When a tantalum–scandium defect pair (Ta$_{\mathrm{Hf}}$–Sc$_{\mathrm{Hf}}$) in monoclinic HfO$_2$ [P2$_1$/c] (charge -1, spin 1/2, about C1 symmetry, nucleus: Hf with 7 O at 2.01 to 2.27 Å, 4.01 Å from the atom with the most spin) is calculated with hybrid DFT (HSE06), the net spin on the atom (in its Voronoi cell) is 0.003 electrons and the net d spin on the atom (in its PAW sphere) is 0.003 electrons.

When molybdenum in an interstitial position (Mo$_{\mathrm{i}}$) in 4H-SiC (4H polytype, charge +2, spin 1, about Cs symmetry, nucleus: Si with 4 C at 1.76 to 2.04 Å and 1 Mo at 2.24 Å, 2.24 Å from the atom with the most spin, mean of 2 alike) is calculated with hybrid DFT (HSE06) (remark: the ground state is unsure), the net spin on the atom (in its Voronoi cell) is 0.045 electrons, the net s spin on the atom (in its PAW sphere) is -0.003 electrons, the net p spin on the atom (in its PAW sphere) is 0.002 electrons and the net d spin on the atom (in its PAW sphere) is 0.020 electrons.

We ran PBEsol on HSE06 geometries on a sulfur–platinum defect pair (S$_{\mathrm{Si}}$–Pt$_{\mathrm{Si}}$) in Si-I (charge +1, spin 1/2, about C1 symmetry, nucleus: Si with 1 Pt at 2.33 Å and 3 Si at 2.34 to 2.41 Å, 2.33 Å from the atom with the most spin) and found that its net spin on the atom (in its Voronoi cell) is 0.055 electrons.